the V2Ga5 (100) surface (P4/mbm, no. 127) was studied in r2SCAN, where its surface formation energy equals 1.47 J/m2.
The (11-20) surface of InGaSe3 (R3m) was studied in r2SCAN+rVV10, where its surface formation energy equals 0.52 J/m2.
Within r2SCAN, the Y5TaWO12 (011) surface (P-1, no. 2) is found to have a surface formation energy of 1.24 J/m2.
Within r2SCAN+rVV10, the SnV2I6 (0001) surface (P-31m, no. 162) is found to have a surface formation energy of 0.25 J/m2.
The (12-1) surface of Na4Fe5O10 (P-1) was studied in r2SCAN+U+rVV10, where its surface formation energy equals 0.83 J/m2.
the Cu16Cd8GeSi8Te7S24 (11-1) surface (Cm, no. 8) was studied in r2SCAN, where its surface formation energy equals 0.42 J/m2.
the TaNb38O40 (210) surface (P4, no. 75) was studied in r2SCAN, where its surface formation energy equals 2.15 J/m2.
The (211) surface of VW4Ge2Si (I4/mcm) was studied in r2SCAN, where its surface formation energy equals 2.21 J/m2.
the stannite Cu2ZnSiTe4 (101) surface (I-42m, no. 121) was studied in r2SCAN, where its surface formation energy equals 0.42 J/m2.
the Ni5CuGe3 (10-12) surface (P63/mcm, no. 193) (without spin polarization) was studied in r2SCAN, where its surface formation energy equals 1.45 J/m2.
Within r2SCAN, the AlCrO3 (11-20) surface (R32, no. 155) is found to have a surface formation energy of 2.17 J/m2.
the Ta2FeOsAl2 (20-1) surface (C2/m, no. 12) was studied in r2SCAN, where its surface formation energy equals 2.59 J/m2.